First-principles data

InGaZnO4 with an amorphous structure, H atom (of a hydroxyl; nearest O at 0.983 and 1.78 Å; its O has Ga at 1.88 Å (which has 4 O), Zn at 2.27 Å (5 O)) at interstitial H (charge -1; as a hydroxyl; nearest metals Zn at 2.2 Å, Ga at 2.4 Å, Ga at 2.6 Å, In at 2.7 Å and Ga at 3.1 Å) by r²SCAN (remark: such values missed their lab check, which had only other elements; a learned potential made the glass; the structure isn't a minimum in HSE06; metals trap two of the electrons, and in HSE06 such forms are almost never as stable as charge +1; includes a lasting rearrangement of the glass) → quadrupolar coupling C_Q(²H) 0.239 MHz, asymmetry parameter of the nuclear quadrupole interaction 0.10
a-InGaZnO (In:Ga:Zn = 1:3:2), H atom (neighbours Ga at 1.55 Å (which has 3 O); nearest O at 2.49 and 2.52 Å) at an O vacancy holding one H (charge -1; as H on metal; the missing O was bonded to 2 Ga and 1 Zn; nearest metals Zn at 1.2 Å, Ga at 1.8 Å, Ga at 2.2 Å, Zn at 3.1 Å and Zn at 3.6 Å) by r²SCAN (remark: such values missed their lab check, which had only other elements; a learned potential made the glass; metals trap two of the electrons, and in HSE06 such forms are almost never as stable as charge +1; includes a lasting rearrangement of the glass) → quadrupolar coupling C_Q(²H) 0.076 MHz, asymmetry parameter of the nuclear quadrupole interaction 0.09
Ga2O3 with an amorphous structure, H atom (neighbours Ga at 1.54 Å (which has 4 O); nearest O at 2.45 and 2.71 Å) at an O vacancy holding one H (charge -1; as H on metal; the missing O was bonded to 3 Ga; nearest metals Ga at 1.7 Å, Ga at 1.9 Å, Ga at 2.3 Å, Ga at 3.4 Å and Ga at 3.6 Å) by HSE06 on r2SCAN geometries (remark: such values missed their lab check, which had only other elements; a learned potential made the glass; metals trap two of the electrons, and in HSE06 such forms are almost never as stable as charge +1) → quadrupolar coupling C_Q(²H) 0.076 MHz, asymmetry parameter of the nuclear quadrupole interaction 0.12
amorphous In-Ga-Zn oxide (In:Ga:Zn = 2:1:2), H atom (of a hydroxyl; nearest O at 0.990 and 1.74 Å; its O has Zn at 2.03 Å (which has 5 O), In at 2.10 Å (5 O), Zn at 2.32 Å (6 O)) at an O vacancy holding two H (charge +2; as one H on metal and a hydroxyl; the missing O was bonded to 3 In and 1 Ga; nearest metals Ga at 1.8 Å, In at 2.3 Å, In at 2.5 Å, In at 2.5 Å and Ga at 3.6 Å) by HSE06 on r2SCAN geometries (remark: such values missed their lab check, which had only other elements; a learned potential made the glass) → quadrupolar coupling C_Q(²H) 0.215 MHz, asymmetry parameter of the nuclear quadrupole interaction 0.05